Computed values

| Formula | Space group | Functional | Enthalpy of formation [eV atom⁻¹] |
|---|---|---|---|
| tetragonal FeZn2 | P4/mmm, No. 123 | DFT-r2SCAN | 0.14 |
| rhombohedral MgNiPt3O8 | R-3m, No. 166 | r2SCAN+U | -1.14 |